HSE06-D3(BJ)//r²SCAN+rVV10 run on clean Ge(001)-2×1, reaction H2O(g) → OH* + H* (dissociative adsorption) at the two atoms of one dimer (bare Ge and bare Ge), 2.56 nm² cell (remark: r2SCAN+rVV10 missed its lab check on barriers) finished: activation barrier (from the adsorbed state) = 0.94 eV, transition-state energy (relative to the separated reactants) = 0.37 eV, reverse barrier = 1.47 eV
HSE06-D3(BJ)//r²SCAN+rVV10 run on hydroxylated α-cristobalite SiO2(101) with 4.9 single silanols per nm², reaction O-H* + InMe3 → O-InMe2* + CH4 (first ligand exchange), 1.63 nm² simulation cell (remark: r2SCAN+rVV10 missed its lab check on barriers) finished: activation barrier (from the adsorbed state) = 0.68 eV, transition-state energy (relative to the separated reactants) = -0.22 eV, reverse barrier (from the adsorbed products) = 1.76 eV, overall barrier (largest rise from any state to a later one, desorption included) = 0.68 eV
r²SCAN+rVV10 run on bare Cu(111), reaction HfCp2Cl2 → Hf(C5H5)2Cl* + Cl* (HfCp2Cl2 = dichlorobis(cyclopentadienyl)hafnium), 0.88 nm² cell (remark: this method missed its lab check on barriers) finished: activation barrier (from the adsorbed state) = 0.29 eV, transition-state energy (relative to the separated reactants) = -0.71 eV
HSE06-D3(BJ)//r²SCAN+rVV10 with a ωB97M-V cluster correction run on otherwise Cl-saturated Si(001)(2×1), reaction PH3(g) → PH2* + H* (dissociative adsorption) at the two atoms of one dimer (bare Si and bare Si), 2.36 nm² simulation cell (remark: r2SCAN+rVV10 missed its lab check on barriers) finished: activation barrier (from the adsorbed state) = 1.00 eV, transition-state energy (relative to the separated reactants) = -0.49 eV, reverse barrier = 2.10 eV
HSE06-D3(BJ)//r²SCAN+rVV10 run on amorphous Si3N4 with 4.3 NH2 and 4.3 NH per nm², carrying the product of N-H* + Ru(EtCp)(dmpd) → N-Ru(EtCp)* + Hdmpd, reaction Ru(EtCp)* + H2 → RuH(EtCp)* + H* (with that H on an atom that held the fragment), 1.16 nm² periodic slab model (remark: not checked against measurements; a higher saddle may lie on the way; an unconfirmed saddle; includes a rearrangement of the surface; its edge-sharing tetrahedra may be unusually reactive; one patch of a glass that a learned potential made; the precursor's own reaction is doubtful; the reference surface relaxed to a lower form; the slab has a lower form) finished: activation barrier (from the adsorbed state) = 0.80 eV
rev-vdW-DF2//r²SCAN+rVV10 run on a-HfO2 (6.7 OH/nm²), reaction C3H9OSi* + H* → C3H10OSi at a full inhibitor layer of methoxytrimethylsilane (bound by SiMe3(OMe) + H* → SiC3H9* + CH4O; 2.5 per nm²), 1.19 nm² periodic slab model (remark: r2SCAN+rVV10 missed its lab check on layers' densities and losses; one patch of a glass that a learned potential made) finished: activation barrier = 0.73 eV, reaction energy (to the adsorbed products) = 0.72 eV, reaction energy (to the separated products) = 2.01 eV, desorption energy of the gaseous product = 1.30 eV
HSE06-D3(BJ)//r²SCAN+rVV10 run on Si0.5Ge0.5(100)-(2×1), with one Cl on each dimer atom, etch step (*Si)2(*SiCl)GeCl → the surface without it + GeCl2(g) (GeCl2 leaving, with its neighbour's Cl), at a site where one Ge atom starts bonded to Cl at 2.16, Si at 2.40, Si at 2.41, Si at 2.46 Å, 1.22 nm² cell (remark: r2SCAN+rVV10 missed its lab check on barriers; for the first to leave a perfect terrace; one random arrangement of the alloy; other bonds change too; the products lie above the transition state; the saddle covers only part of the step; the saddle may be that of another motion) finished: activation barrier = 4.18 eV, overall barrier (largest rise from any state to a later one, desorption included) = 4.82 eV
r²SCAN on r²SCAN+rVV10 geometries run on OSG (SiCOH) with one methyl group per three Si atoms (modeled as Si30C10O55H30), reaction Si-O + NH3 → Si-NH2 + H-O of one molecule with one Si-O bond, one site chosen for a low-lying TS, d(Si–O) = 1.62 Å, ∠Si–O–Si = 122°, 4 O on the attacked Si, 2 Si on the leaving O (remark: barely checked against measurements; the glass is a bond-switching model; probably about 0.2 eV too low, to judge by coupled cluster on molecules; the starting state may be no true minimum) finished: activation barrier (from the molecule's lowest state beside the bond) = 1.20 eV
rev-vdW-DF2 on r²SCAN+rVV10 geometries run on amorphous SiOCN with 11% H (modelled as Si40O40N18C10H14), reaction Si-O + H2O → Si-OH + H-O of one molecule with one Si-O bond, at the bond with the lowest transition state found (remark: barely checked against measurements; the glass is a bond-switching model; probably about 0.2 eV too low, to judge by coupled cluster on molecules) finished: activation barrier (from the molecule's lowest state beside the bond) = 0.97 eV
r²SCAN on r²SCAN+rVV10 geometries run on amorphous Al2SiO5, reaction Al-O + H2O → Al-OH + H-O of one molecule with one Al-O bond, at one 1.7 Å bond picked for a low transition state and for a low product, with the attacked Al bonded to 4 O, and the leaving O to 2 Al at an angle of 126° to the bond (remark: barely checked against measurements; a learned potential made the glass; other bonds change too; probably about 0.2 eV too low, to judge by coupled cluster on molecules; the search is unsure in glasses with a metal; includes the molecule's move from another atom, where it may react more easily; next to no barrier is left with zero-point energy; the attacked bond doesn't fully break) finished: activation barrier (from the molecule's lowest state beside the bond) = 0.07 eV
RPBE//r²SCAN+rVV10 run on bare Ru(0001), reaction SiMe2(NMe2)2 → SiMe2(NMe2)* + NMe2* (SiMe2(NMe2)2 = bis(dimethylamino)dimethylsilane), 1.01 nm² cell (remark: r2SCAN+rVV10 missed its lab check on barriers) finished: activation barrier (from the adsorbed state) = 0.85 eV, transition-state energy (relative to the separated reactants) = 1.70 eV
ωB97M-V//r²SCAN+rVV10 run on a-Al2O3 substrate with 7.2 OH per nm² after the Ru(PhEt)(Et-chd) precursor has reacted with a surface O-H group to give bound O-Ru(PhEt)(Et-chd·H), reaction Ru(PhEt)(Et-chd·H)* + H2 → RuH(PhEt)(Et-chd·H)* + H* (with that H on an atom that held the fragment), 1.11 nm² periodic slab model (remark: not checked against measurements; a lower path may exist; one patch of a glass that a learned potential made; the adsorbed and transition states count from slightly different forms of the surface; the reference surface relaxed to a lower form; the slab has a lower form; the surface rearranged as it relaxed) finished: activation barrier (from the adsorbed state) = 0.85 eV
r²SCAN+rVV10 run on hydrogen-passivated silicon (110) surface, reaction Cl(g) + H* → HCl(g) (abstraction by a radical) at a surface Si atom, 1.25 nm² simulation cell (remark: this method missed its lab check on barriers; no saddle was found) finished: activation barrier (from the start of the path) = 0.00 eV, overall barrier (largest rise from any state to a later one, desorption included) = 0.22 eV
r²SCAN+rVV10 run on otherwise hydrogen-terminated 4H-SiC(0001) surface with steps one bilayer high, reaction C2H2(g) → C2H2* (addition to dangling bonds; one C atom bonds to the bare site) at a bare C atom at a step's edge, co-adsorbed H on an adjacent C, slab supercell with 2.62 nm² surface area per side (remark: this method missed its lab check on barriers) finished: activation barrier (from the adsorbed state) = 0.30 eV, transition-state energy (relative to the separated reactants) = 0.10 eV, reverse barrier = 1.06 eV, overall barrier (largest rise from any state to a later one) = 0.30 eV
HSE06-D3(BJ)//r²SCAN+rVV10 run on hydroxylated monoclinic ZrO2(-111), with 4.5 bridging OH per nm², reaction O-H* + Hf(NMe2)4 → O-Hf(NMe2)3* + HNMe2 (Hf(NMe2)4 = tetrakis(dimethylamido)hafnium), 1.33 nm² cell (remark: r2SCAN+rVV10 missed its lab check on barriers; includes a rearrangement of the surface) finished: activation barrier (from the adsorbed state) = 0.47 eV
rev-vdW-DF2 on r²SCAN+rVV10 geometries run on Si36O75H6 model of amorphous SiO2 with a 1:6 OH-to-Si ratio, reaction Si-OH + HF → Si-F + H2O of one molecule with one Si-OH bond, at the bond with the lowest-energy activated complex found (remark: barely checked against measurements; the glass is a bond-switching model; probably about 0.2 eV too low, to judge by coupled cluster on molecules) finished: activation barrier (from the molecule's lowest state beside the bond) = 0.85 eV